Simulation summary

Formula  Space group  Theory  Result
Ag(NH3)I  P21/m  r2SCAN+rVV10  m_h at 4° to the (100) plane normal 0.87 m0; valence-band hole effective mass at an angle of 4° to c 2.3 m0; hole mass along the b-axis 2.3 m0
TbMnGe  Pnma  r²SCAN  volume per atom 20.1 Å³ per atom
TiTaMoGa  P4mm  r²SCAN  Drude plasma frequency 3.05 eV; square root of the mean-square Fermi velocity 4.02 ×10⁵ m/s; λ × ρ_0 22.5 ×10⁻¹⁶ Ω m²; plasma frequency along the direction where it is lowest 2.96 eV; ħω_p (max) 3.23 eV; ρλ product along the best axis 19.8 ×10⁻¹⁶ Ω m²
tetragonal Hf1 Ir6 Sc1  P4/mmm, tetragonal  r²SCAN  volume per atom 15.2 Å³ per atom
hexagonal C2 P1 Si1 Zr4  P-6m2, hexagonal  r²SCAN  shear modulus 112 GPa; Young's modulus (Y) 275 GPa; Poisson's ratio ν 0.22; theoretical density 5.79 g/cm3; bulk modulus B 166 GPa; A_U 0.08
monoclinic C16H12MnN8  C2/c, monoclinic  r2SCAN+rVV10 shifted to the HSE06 gap  direct-transition absorption onset at α = 1 × 10⁴ cm⁻¹ 4.01 eV; theoretical excess of the optical onset over the energy gap 0.19 eV; direct-transition absorption onset at α = 10 × 10⁴ cm⁻¹ 5.78 eV; absorption coefficient at 589 nm from direct transitions 0.00 per μm; η_max of an ideal 0.5 μm thick solar cell (direct transitions only) 0.1 %
Na4Al3Si3O12I  P-43n  r²SCAN  linear pressure coefficient of E_g 84.4 meV/GPa; theoretical band gap volume deformation potential -5.15 eV; theoretical derivative of the smallest direct gap with respect to ln V -5.15 eV; bulk modulus B 61.0 GPa
orthorhombic B6 Cr2 V3  Cmmm, orthorhombic  r²SCAN  average volume of vanadium atoms by Bader partitioning 8.2 Å³; average volume of chromium atoms by Bader partitioning 9.2 Å³; average volume of boron atoms by Bader partitioning 8.1 Å³
monoclinic Ac2 N6 Np1 Pa1  P21/c, monoclinic  r²SCAN  N 2p orbital occupancy per atom 3.7; band center ε_2p − E_VBM of occupied N states -2.22 eV
tetragonal Au1 Cu4 Pd4  I4/mmm, tetragonal  r²SCAN  average interband ε₂ between 800 and 2500 nm 27
hexagonal Al6 Sc2 Y1  P6/mmm, hexagonal  r²SCAN  compression modulus 86 GPa
chalcopyrite MgGeP2  -  r2SCAN shifted to the HSE06 gap  theoretical excess of the optical onset over the energy gap 0.66 eV; direct-transition absorption onset at α = 10 × 10⁴ cm⁻¹ 2.92 eV; absorption coefficient at 589 nm from direct transitions 0.00 per μm; η_max of an ideal 0.5 μm thick solar cell (direct transitions only) 6.1 %
monoclinic Cm(SO4)(OH)  P21/c, monoclinic  r²SCAN  theoretical bandgap 4.61 eV
cubic O6 Ra2 Ta1 Yb1  Fm-3m, cubic  r²SCAN  volume per atom 15.3 Å³ per atom
triclinic Co1 O24 P6 V3  P1, triclinic  r2SCAN+U  shear modulus 41.8 GPa; Young's modulus (Y) 102 GPa; Poisson's ratio ν 0.22; theoretical density 3.04 g/cm3; bulk modulus B 61.7 GPa; A_U 0.71
cubic K2Mn2(SO4)3  -  HSE  max. abs. magnetic moment per Mn atom (within atomic spheres) 4.32 μ_B